Calculated properties

Compound, Symmetry, Case, Method, Remark, Change in rigid work of separation per Bi atom relative to the pure crystal [eV], Maximum traction under rigid separation (estimated at the r2SCAN peak-traction opening) [GPa], "Estimated change in peak cohesive stress (σ_max − σ_max,pure)/σ_max,pure at the r2SCAN peak-traction opening [%]"
Ir (iridium), #225, "brittle cleavage along a (111) sheet of Bi solutes occupying Ir lattice sites, bismuth sheet concentration 3.91/nm², equivalent to 1 in every 4 primitive planar cells, neutral supercell, split at an interlayer distance of 2.22 Å", PBEsol on rescaled r2SCAN geometries, not checked against measurements, -2.14, 32.4, -27.5